Simulation summary

When Ba3CaMn4O12 (P-3m1) is calculated with GGA-PBE (remark: not the ground state), the E_form is -2.18 eV atom⁻¹.
We ran WC on ordered CaZr0.5Ti0.5O3 (I4/m) and found that its E_form is -3.41 eV atom⁻¹.
When Li2Co3Ni3C2 (P-4m2) is calculated with GGA-PBEsol, the E_form is -0.03 eV atom⁻¹.
When ZnCaO2 (R3m) is calculated with r²SCAN (remark: doubtful: it includes the strain energy of another functional's geometry), the E_form is -2.23 eV atom⁻¹.